DFT results

We ran r2SCAN+rVV10 on a shorted capacitor of wurtzite Al0.67Sc0.33N (0001) on Ti-ended TiN(111) and under Ru(0001) (8 cation planes thick, ordered alloy with zigzag chains of the rarer cation, rock-salt TiN and hcp Ru strained to fit the film, abrupt single-domain model, polarized away from the top interface, at the interface that the polarization points away from) (remark: not checked against measurements; the bottom electrode is strained by up to 5.6%) and found that its area-normalised count of contacts from film aluminum to electrode ruthenium is 14.5 per nm², its smallest interatomic separation between film-side Al and electrode-side Ru is 2.86 Å and its mean contact distance d(Al_film–Ru_electrode) is 2.98 Å.